[DFT-r2SCAN] GaN [P6₃mc], ordered alloy formed by replacing 1 out of every 8 Ga atoms with Sc, wurtzite phase, neutral Ga₇ScN₈ cell with P3m1 symmetry, under uniaxial tensile stress in the [0001] direction: interatomic distance of the most elongated Ga-N neighbor pair at 0% strain in tension = 1.972 Å, interatomic distance of the most elongated Ga-N neighbor pair at 1% strain in tension = 1.983 Å, interatomic distance of the most elongated Ga-N neighbor pair at 2.5% strain in tension = 2.003 Å, interatomic distance of the most elongated Ga-N neighbor pair at 5% strain in tension = 2.043 Å, interatomic distance of the most elongated Ga-N neighbor pair at 7.5% strain in tension = 2.092 Å, interatomic distance of the most elongated Ga-N neighbor pair at 10% strain in tension = 2.154 Å